Formula; Symmetry; Method; Formation energy from the elements [eV/atom]
CdSiN2; Pna21; r²SCAN; -0.73
scheelite-type AgTcO4; -; HSE; -1.04
cubic Al1 Cu1 Li1 Mg1; F-43m; r²SCAN; -0.20
CuNbO3F; P-1; r²SCAN; -2.26